First-principles data

| Formula | System | Method | Remark | Result |
|---|---|---|---|---|
| Ga/1H-MoS₂ free-standing monolayer with one S2 double vacancy, both S atoms of a column removed (one Ga atom) | at its landing site | r²SCAN+rVV10 | - | QTAIM charge of Ga 0.44 e; site-projected moment of Ga (Hirshfeld scheme) 0.02 μB; net spin moment 1 μB; minimum Ga–Mo separation 3.16 Å |
| clean rutile SnO₂(110) surface | reaction Sn* + WF6(g) → [1 W in Sn's place, with 2 F adsorbed]* + SnF4(g) at a top Sn atom (originally bonded to 5 O), 1.29 nm² surface cell | rev-vdW-DF2//r²SCAN+rVV10 | not checked against measurements; sensitive to the slab's thickness | reaction energy ΔE of the surface conversion 1.22 eV |